Computed values

Formula & Space group & Method & Result \\
\hline
Au2GaBi & Pmmn & r²SCAN & Au 5d projected DOS at the Fermi level (states/eV per Au atom) 0.099; Ga 4s projected DOS at the Fermi level (states/eV per Ga atom) 0.11; Ga 4p projected DOS at the Fermi level (states/eV per Ga atom) 0.39; Bi 6s projected DOS at the Fermi level (states/eV per Bi atom) 0.029; Bi 6p projected DOS at the Fermi level (states/eV per Bi atom) 0.54 \\
rhombohedral BaPd$_{8}$Sr$_{3}$ & R3m, No. 160 & r²SCAN & barium 5p occupation number per atom 5.9; E$_{F}$-referenced center of mass of the occupied Ba 5p partial DOS -13.83 eV; palladium 4d occupation number per atom 9.5; E$_{F}$-referenced center of mass of the occupied Pd 4d partial DOS -2.71 eV \\